Computed values

At the r2SCAN-D4//ωB97X-D3(BJ) level, CCl2Br2 → CCl2Br + Br (gas phase) (remark: not checked against measurements) shows a bond dissociation energy at 0 K of 2.08 eV.